e + TiOCl2 → Cl + TiOCl+ + 2e (dissociative ionization, gas phase) by CCSD(T)//ωB97X-D3(BJ) (remark: not checked against measurements; some of this molecule's thresholds have a large triples correction) -> 0 K thermochemical limit for the reaction 12.60 eV
the gas-phase dissociative ionization e⁻ + Mo(OH) → Mo + OH⁺ + 2 e⁻ by PBE0-D3(BJ)//ωB97X-D3(BJ) (remark: not checked against measurements) -> 0 K thermochemical limit for the reaction 16.43 eV
gas-phase dissociative electron attachment e⁻ + BEt → B + C2H5⁻ by ωB97M-V//ωB97X-D3(BJ) (remark: not checked against measurements) -> 0 K thermochemical limit for the reaction 4.08 eV
the gas-phase dissociative ionization e⁻ + TiH3Cl → TiH2Cl⁺ (rearranged) + H + 2 e⁻ by ωB97M-V//ωB97X-D3(BJ) (remark: not checked against measurements; unsure, as CCSD(T) disagrees) -> 0 K thermochemical limit for the reaction 9.61 eV
the gas-phase dissociative ionization e⁻ + Nb(NH2)2 → Nb(NH2) + NH2⁺ + 2 e⁻ by B2GP-PLYP-D3(BJ)//ωB97X-D3(BJ) (remark: not checked against measurements) -> 0 K thermochemical limit for the reaction 15.15 eV
appearance of O⁺ from gaseous GeOCl2 under electron impact (co-products: GeCl2 + 2 e⁻) by CCSD(T)//ωB97X-D3(BJ) (remark: not checked against measurements) -> 0 K thermochemical limit for the reaction 16.93 eV
gas-phase dissociative electron attachment e⁻ + Si(iPr)Cl2 → Si(iPr)Cl⁻ + Cl by ωB97M-V//ωB97X-D3(BJ) (remark: not checked against measurements) -> 0 K thermochemical limit for the reaction 2.48 eV
gas-phase dissociative ionization e⁻ + HfCl3(Me-amd) → HfCl2(Me-amd)⁺ + Cl + 2 e⁻, Me-amd: N,N'-dimethylacetamidinato by ωB97M-V//ωB97X-D3(BJ) (remark: not checked against measurements) -> 0 K thermochemical limit for the reaction 10.66 eV
gas-phase dissociative electron attachment e⁻ + GaH2(SMe) → GaH(SMe) + H⁻ by CCSD(T)//ωB97X-D3(BJ) (remark: not checked against measurements) -> 0 K thermochemical limit for the reaction 2.68 eV
dissociative electron capture by gaseous BHBr to give BBr⁻ and atomic hydrogen by PBE0-D3(BJ)//ωB97X-D3(BJ) (remark: not checked against measurements) -> 0 K thermochemical limit for the reaction 2.57 eV
electron-impact production of Cl⁺ from gaseous BiCl with neutral Bi and 2 free electrons in the final state by r²SCAN-D4//ωB97X-D3(BJ) (remark: not checked against measurements) -> 0 K thermochemical limit for the reaction 16.18 eV
gas-phase ion-pair formation e⁻ + AlMe2Et → AlMeEt⁺ + CH3⁻ + e⁻ by PBE0-D3(BJ)//ωB97X-D3(BJ) (remark: not checked against measurements) -> 0 K thermochemical limit for the reaction 9.57 eV
dissociative electron capture by gaseous MoO2HCl to give Mo(O)HCl⁻ and atomic oxygen by PBE0-D3(BJ)//ωB97X-D3(BJ) (remark: not checked against measurements) -> 0 K thermochemical limit for the reaction 4.49 eV
gas-phase dissociative electron attachment e⁻ + iPrCpH → C8H11⁻ (SMILES C[C](C)C1=CC=CC1) + H, parent molecule: 1-isopropylcyclopentadiene by ωB97M-V//ωB97X-D3(BJ) (remark: not checked against measurements) -> 0 K thermochemical limit for the reaction 2.83 eV
dissociative ionization channel e⁻ + Mg(O2CH) → O2CH⁺ + Mg + 2e⁻ (gas phase, rearranged cation) by PBE0-D3(BJ)//ωB97X-D3(BJ) (remark: not checked against measurements) -> 0 K thermochemical limit for the reaction 11.28 eV
gas-phase dissociative ionization e⁻ + Al(NMe3) → Al + NMe3⁺ + 2 e⁻ by ωB97M-V//ωB97X-D3(BJ) (remark: not checked against measurements) -> 0 K thermochemical limit for the reaction 8.29 eV
reaction RuCl2(CO)4(g) + e⁻ → RuCl2(CO)3(g) + CO⁺(g) + 2e⁻ by PBE0-D3(BJ)//ωB97X-D3(BJ) (remark: not checked against measurements) -> 0 K thermochemical limit for the reaction 15.18 eV
e + HfF3Cl → Cl + HfF3+ + 2e (dissociative ionization, gas phase) by r²SCAN-D4//ωB97X-D3(BJ) (remark: not checked against measurements) -> 0 K thermochemical limit for the reaction 13.36 eV
gas-phase dissociative electron attachment e⁻ + COF2 → FCO⁻ (much stretched) + F by r²SCAN-D4//ωB97X-D3(BJ) (remark: not checked against measurements) -> 0 K thermochemical limit for the reaction 3.05 eV
gas-phase Fe(CO)3⁺ production via e⁻ + Fe(CO)3(OH2) → Fe(CO)3⁺ + H2O + 2e⁻ by ωB97M-V//ωB97X-D3(BJ) (remark: not checked against measurements) -> 0 K thermochemical limit for the reaction 7.38 eV
e + MoCl(CO)3 → Cl + Mo(CO)3+ + 2e (dissociative ionization, gas phase) by ωB97M-V//ωB97X-D3(BJ) (remark: not checked against measurements) -> 0 K thermochemical limit for the reaction 11.49 eV
e + SiH3(NH2) → H + SiH2(NH2)+ + 2e (dissociative ionization, gas phase) by B2GP-PLYP-D3(BJ)//ωB97X-D3(BJ) (remark: not checked against measurements) -> 0 K thermochemical limit for the reaction 10.39 eV
the gas-phase dissociative electron attachment e⁻ + EtNH2 → C2H5⁻ + NH2, parent molecule: ethylamine by ωB97M-V//ωB97X-D3(BJ) (remark: not checked against measurements) -> 0 K thermochemical limit for the reaction 3.84 eV
dissociative electron capture by gaseous HfF2Cl to give HfF2⁻ and atomic chlorine by PBE0-D3(BJ)//ωB97X-D3(BJ) (remark: not checked against measurements) -> 0 K thermochemical limit for the reaction 4.32 eV